Simulation summary

With hybrid DFT (HSE06), we obtain for the (10$\bar{1}$0) AsMnNb surface (P$\bar{6}$2m, #189) (11.1 Å thick film) (remark: not the ground state) a computed VBM–CBM gap of 0.00 eV.
Calculations on Fe$_{3}$Ni$_{4}$Pt (Cmmm, #65) with DFT (r2SCAN) yield a computed VBM–CBM gap of 0.00 eV.
With hybrid DFT (HSE06), we obtain for fluorite O$_{2}$Pa a computed VBM–CBM gap of 0.00 eV.
With DFT (PBEsol), we obtain for a (101)-oriented film of CuIrRu (thickness ≈ 10 Å, Ag substituted for the outermost Cu) a computed VBM–CBM gap of 0.00 eV.
With hybrid DFT (HSE06), we obtain for BaAu2Ga2 (I4/mmm) a computed VBM–CBM gap of 0.00 eV.
With rMS-RPBEl, we obtain for the (101) surface of RuNi2Al3 (P4/mmm) (11.2 Å film) a computed VBM–CBM gap of 0.00 eV.
Calculations on Al$_{4}$Ir$_{2}$RhTi (R$\bar{3}$m, #166) with hybrid DFT (HSE06) (remark: not the ground state) yield a computed VBM–CBM gap of 0.00 eV.
Calculations on the (10$\bar{1}$0) Ti$_{5}$V$_{7}$ surface (P$\bar{3}$m1, #164) (4.3 Å thick film) with HSE12s yield a computed VBM–CBM gap of 0.00 eV.
Measurements on bulk LaRhSi (cubic, P213) find a band gap of 0 eV (a metal, no gap). With hybrid DFT (HSE06), we obtain for the (001) LaRhSi surface (P2$_{1}$3, #198) (12.7 Å thick film) a computed VBM–CBM gap of 0.00 eV.
With HSE06@PBE, we obtain for K3P (P63/mmc) a computed VBM–CBM gap of 0.93 eV.
With HSE12s, we obtain for N$_{5}$Sc$_{4}$Zr (Immm, #71) a computed VBM–CBM gap of 0.00 eV.
With HSE12s, we obtain for a (001) film of Mg3PtPd (about 9 Å thick ({110} on the underlying tetragonal axes), with Ag for the outermost Mg) a computed VBM–CBM gap of 0.00 eV.
Calculations on Al$_{4}$InN$_{4}$Sb (I$\bar{4}$, #82) with DD-RSH-CAM yield a computed VBM–CBM gap of 1.89 eV.
Calculations on the (100) surface of Ca4FeO5 (I4/m) (3.7 Å film) with hybrid DFT (HSE06) yield a computed VBM–CBM gap of 2.72 eV.
Calculations on RuSi$_{2}$Sr (P2$_{1}$/m, #11) with HSE12s yield a computed VBM–CBM gap of 0.00 eV.
With HSE03, we obtain for BaPtSr (P3m1, #156) a computed VBM–CBM gap of 0.00 eV.
With hybrid DFT (HSE06), we obtain for Si2CSn (Fmm2) a computed VBM–CBM gap of 0.47 eV.
Calculations on a (110)-oriented film of BiRu$_{2}$Sc (with a thickness of about 9 Å) with hybrid DFT (HSE06) yield a computed VBM–CBM gap of 0.00 eV.
With DFT (PBEsol), we obtain for the (100) Hf$_{2}$RuSi$_{2}$ surface (P4/mbm, #127) (15.6 Å thick film) a computed VBM–CBM gap of 0.00 eV.
Calculations on the (11$\bar{2}$0) KP$_{2}$RbZn$_{2}$ surface (P$\bar{3}$m1, #164) (10.1 Å thick film) with HSE12 yield a computed VBM–CBM gap of 2.19 eV.
With hybrid DFT (HSE06), we obtain for Cu$_{8}$S$_{4}$SeTe$_{3}$ (P1, #1) a computed VBM–CBM gap of 0.00 eV.
With hybrid DFT (HSE06), we obtain for the (11$\bar{2}$0) AlCu$_{7}$ surface (R$\bar{3}$m, #166) (3.9 Å thick film) a computed VBM–CBM gap of 0.00 eV.
With hybrid DFT (HSE06), we obtain for a (10-10) film of CoPd (about 9 Å thick ({211} on the underlying cubic axes)) a computed VBM–CBM gap of 0.00 eV.
As measured, bulk CoPS (pyrite-type derivative, tetragonal) has a band gap of 0.4 eV (298 K). Calculations on the (001) CoPS surface (P2$_{1}$/c, #14) (13.3 Å thick film) with vdW-DF3-opt1 (remark: doubtful: the gap is so narrow that the bands may be crossed or inverted) yield a computed VBM–CBM gap of 0.05 eV.
Calculations on the (100) surface of BaPtZn3 (I4mm) (8.8 Å film) with hybrid DFT (HSE06) yield a computed VBM–CBM gap of 0.00 eV.
Calculations on the (100) Ag$_{2}$RhZn$_{5}$ surface (I4/mmm, #139) (5.9 Å thick film) with DFT (PBEsol) yield a computed VBM–CBM gap of 0.00 eV.
With rev-vdW-DF2, we obtain for a 2D form of Ga$_{2}$SSe (R3m, #160) (2 monolayers) a computed VBM–CBM gap of 1.58 eV.
With WC, we obtain for the (010) AgSiY surface (Pnma, #62) (8.3 Å thick film) a computed VBM–CBM gap of 0.00 eV.
Calculations on the (100) surface of MnRh5Cu2 (I4/mmm) (9.4 Å film) with DFT (r2SCAN) (remark: doubtful) yield a computed VBM–CBM gap of 0.00 eV.
With hybrid DFT (HSE06), we obtain for Co$_{16}$FeMo (C2/m, #12) a computed VBM–CBM gap of 0.00 eV.
With HSEsol, we obtain for Co$_{8}$W (I4/mmm, #139) a computed VBM–CBM gap of 0.00 eV.
With HISS, we obtain for MoNbSi$_{2}$V (Cmmm, #65) a computed VBM–CBM gap of 0.00 eV.